{"compound": "BaSr4Ca8", "space_group": "C2/m, no. 12", "system": "(001) face, 16.4 Å thick film", "method": "HSE06", "DOS near E_F (about ±0.2 eV) [states/eV per atom]": 0.983}
{"compound": "MgPd8", "space_group": "I4/mmm, no. 139", "method": "EAM (force field)", "lowest optical phonon frequency at Γ (imaginary shown as negative) [cm^-1]": 89.87}
{"compound": "Co4GaSe8", "space_group": "F-43m, no. 216", "system": "(001) face, 5.0 Å thick film", "method": "r2SCAN", "electron work function [eV]": 5.22}
{"compound": "Hf5ZrB3N2", "space_group": "P1", "method": "PET-OMat-S (machine-learned potential)", "Hill-averaged shear modulus G_H [GPa]": 112.0, "Young's modulus (Voigt–Reuss–Hill average) [GPa]": 276.9, "max. Γ phonon freq. (computed cell) [cm^-1]": 648.8, "excess enthalpy over a mechanical mixture of C2/m Zr6B3N2 and C2/m Hf6B3N2 [meV per atom]": 1.057, "VRH Poisson's ratio": 0.237, "polycrystalline longitudinal sound velocity [km s⁻¹]": 5.435}
{"compound": "SnTe5", "space_group": "P2/m, no. 10", "system": "(100) face, 16.4 Å thick film", "method": "optPBE-vdW", "calculated energy band gap [eV]": 0.00}
{"compound": "In4Ga3Te6Se", "space_group": "P-1, no. 2", "system": "Te_Ga⁰ (site 1 of 2), 28-atom host supercell, chemical potentials taken from the elemental phases", "method": "PET-OMAD-S (machine-learned potential)", "E_f [eV]": 0.66}
{"compound": "Pd13Cu3", "space_group": "Amm2, no. 38", "system": "C_i⁰, 32-atom host supercell, Pd-rich regime", "method": "r2SCAN+D3(BJ)", "E_f [eV]": 0.50}
{"compound": "AlB2N2P", "space_group": "I-4m2", "method": "PBEsol", "enthalpy of formation [eV per atom]": -0.66}
{"compound": "Nb2Mo3Si10", "space_group": "Fmmm, no. 69", "system": "(001) face, 11.4 Å thick film", "method": "HSE03", "calculated energy band gap [eV]": 0.00}
{"compound": "MgZn5O6", "space_group": "C2/m", "system": "neutral Mg-on-Zn antisite (site 3 of 3), 36-atom cell, from the pure elements", "method": "HSE06", "E_f [eV]": -2.79}
{"compound": "SrCaNI", "space_group": "R3m, no. 160", "system": "Sc_Ca, 1 of 7 replaced", "method": "SOGGA11", "remark": "doubtful", "total spin magnetic moment of the cell [μ_B]": 0.461, "maximum local spin moment [μ_B]": 0.021}
{"compound": "PtZn4Co4", "space_group": "Cm, no. 8", "method": "LDA", "remark": "doubtful: it includes the strain energy of another functional's geometry", "excess enthalpy over a mechanical mixture of I4/mmm PtZn8 and I4/mmm PtCo8 [meV per atom]": -2.127}